Formula & Space group & Functional & Theoretical E_g (direct) [eV] \\
\hline
C4F6 & R-3m, #166 & DD-PBE0 & 11.02 \\